compound; system; method; remark; length of the Mo-N bond created by the reaction, measured in the product [Å]
AlN(0001), with NH2 on three in four of the top Al atoms and NH3 on the rest; reaction N-H* + MoCl5 → N-MoCl4* + HCl, 1.00 nm² cell; r2SCAN+rVV10; "other bonds change too; the polar slab has an unscreened field"; 1.74